Computed values

tetragonal Fr2AsOF5 (space group I4mm), [110] axis strained uniaxially by -1.6% / LDA / electron effective mass 0.64 electron masses
Mg2SeS (space group P-4m2), -2% uniaxial strain along [100] / mBEEF / electron effective mass 0.30 electron masses
monoclinic Sr2LuBiO6 (space group C2/m), (010) in-plane biaxial strain of +0.8% / r2SCAN (remark: doubtful) / electron effective mass 0.50 electron masses
LaScAl2O6 (space group P-3m1) / WC (remark: doubtful) / electron effective mass 2.28 electron masses
tetragonal calcium titanium oxide (space group I4/mcm), [001] axis strained uniaxially by -0.75% / mTASK (remark: doubtful) / electron effective mass 0.82 electron masses
hexagonal mercury oxide, (10-10) in-plane biaxial strain of -1.5% / HSE06+D3 / electron effective mass 1.26 electron masses
rhombohedral HfZr3O8 (space group R-3m) / r2SCAN / electron effective mass 0.94 electron masses
LiKSO4 (space group I-4) / r2SCAN / electron effective mass 0.61 electron masses
monoclinic YAu2Cu3O6 (space group C2/m) / PBEsol / electron effective mass 1.51 electron masses
RbN3 (space group R-3m) / rMS-RPBEl / electron effective mass 1.00 electron masses
orthorhombic Al5PAs4 (space group Imm2) / LAK (remark: doubtful) / electron effective mass 0.35 electron masses
cubic NaBa4Ta3O12 (space group Im-3m) / HSEsol+SOC / electron effective mass 0.74 electron masses
PbHg4SeTe4 (space group Imm2) / optB88-vdW / electron effective mass 0.34 electron masses
hexagonal LaSH (space group P-6m2), under 6 GPa pressure / WC / electron effective mass 0.36 electron masses
triclinic C4H5N3O2 (space group P1), under 4 GPa pressure / r²SCAN+D3(BJ) (remark: doubtful) / electron effective mass 2.41 electron masses
2H-molybdenum ditelluride (space group P6_3/mmc), (11-20) in-plane biaxial strain of +0.75% / r²SCAN+rVV10 (remark: doubtful) / electron effective mass 0.53 electron masses